1. beta-Si<sub>3</sub>N<sub>4</sub>, Re replacing Si (Re<sub>Si</sub>), charge +2, spin 1/2, about Cs symmetry, nucleus: Re with 4 N at 1.84 to 1.87 Å, part of the defect and with the most spin: HSE06 hybrid DFT (remark: transition-metal guests' couplings missed their lab check; the orbital term is left out, and may be large) axial ¹⁸⁷Re hyperfine coupling b (A∥ = a + 2b) 196 MHz
2. alpha-Al<sub>2</sub>O<sub>3</sub> (R-3c, rhombohedral), Re replacing Al (Re<sub>Al</sub>), charge +2, spin 1, about C1 symmetry, nucleus: Re with 6 O at 1.88 to 2.00 Å, part of the defect and with the most spin: HSE06 hybrid DFT (remark: transition-metal guests' couplings missed their lab check; the orbital term is left out, and may be large) axial ¹⁸⁷Re hyperfine coupling b (A∥ = a + 2b) 112 MHz